r2SCAN meta-GGA predicts that a V_N–O pair near the SiO₂/GaN(1-100) heterointerface (0.5 Å into the GaN from interface 1) (remark: one site in one model; includes a wider rearrangement of the stack; not checked against measurements) has a binding energy (positive if bound) relative to a free O atom (charge +1 before and after) of 7.62 eV and a binding energy (positive if bound) relative to a free O atom (Fermi level at mid-gap of GaN) of 7.62 eV.
r2SCAN meta-GGA gives the O-decorated V_N near the interface between Si₃N₄ and the polar Al₀.₂₅Ga₀.₇₅N surfaces (1.4 Å into the Al0.25Ga0.75N from interface 1, the metal face, (0001), of Al0.25Ga0.75N against Si3N4) (remark: one site in one model; not checked against measurements) a binding energy (positive if bound) relative to a free O atom (charge +1 before and after) of 8.11 eV, a binding energy (positive if bound) relative to a free O atom (Fermi level at the VBM of Al0.25Ga0.75N) of 7.93 eV, a binding energy (positive if bound) relative to a free O atom (Fermi level at mid-gap of Al0.25Ga0.75N) of 8.11 eV and a binding energy (positive if bound) relative to a free O atom (Fermi level at the CBM of Al0.25Ga0.75N) of 7.81 eV.